DFT results

scalar-relativistic r2SCAN gives an isolated pair of neutral Rh and La atoms (lowest electronic state found, the interaction energy over the bare nuclei's repulsion) (remark: not checked against measurements; r2SCAN's free La atom has a configuration that isn't the lowest in CCSD(T)) a screening function at an interatomic distance of 1.1 Å of 0.00454, a screening function at an interatomic distance of 1.2 Å of 0.00295, a screening function at an interatomic distance of 1.3 Å of 0.00187, a screening function at an interatomic distance of 1.4 Å of 0.00113, a screening function at an interatomic distance of 1.5 Å of 0.000614 and a screening function at an interatomic distance of 1.6 Å of 0.000259.
scalar-relativistic r2SCAN predicts that an isolated pair of neutral B and Cs atoms (lowest electronic state found, the interaction energy over the bare nuclei's repulsion) (remark: not checked against measurements) has a screening function at an interatomic distance of 1.2 Å of 0.00914, a screening function at an interatomic distance of 1.3 Å of 0.00657, a screening function at an interatomic distance of 1.4 Å of 0.00469, a screening function at an interatomic distance of 1.5 Å of 0.00332, a screening function at an interatomic distance of 1.6 Å of 0.00231 and a screening function at an interatomic distance of 1.8 Å of 0.000979.